With transition-state theory on HSE06-D3(BJ)//r2SCAN+rVV10, we obtain for the reaction O-H* + Ru(EtCp)(dmpd) → O-Ru(EtCp)* + Hdmpd (Ru(EtCp)(dmpd) = (2,4-dimethylpentadienyl)(ethylcyclopentadienyl)ruthenium) at a full inhibitor layer of acetic acid (bound by AcOH + OH* → C2H3O2* + H2O; 3.4 per nm²), less one molecule per cell, on amorphous SiO2 with 4.1 OH/nm² (lateral cell area 1.45 nm², under 10 Pa of gas) (remark: not checked against measurements; one patch of a glass that a learned potential made; the slab has a lower form; with estimated vibrations) a Arrhenius activation energy of the reaction from the adsorbed state (250 °C) of 1.51 eV, a log10 of the rate constant of the reaction from the adsorbed state in s⁻¹ (250 °C) of -1.0, a log10 of the reverse rate constant in s⁻¹ (250 °C) of 4.5, a Arrhenius activation energy of desorption of the gaseous product (250 °C) of 1.14 eV, a log10 of the rate constant of desorption of the gaseous product in s⁻¹ (250 °C) of 8.7 and a log10 of the reaction probability per collision (250 °C) of -12.7.